Simulation summary

compound, method, net adsorbate charge (Bader partitioning of the electron density) [e], ΔΦ (after minus before adsorption) at one adsorbate per 1.35 nm² [eV], upper end of the adsorbate's harmonic vibrational spectrum [cm⁻¹]
CH2CHCC adsorbed on Ru(10-15), rev-vdW-DF2, -0.84, -0.19, 3114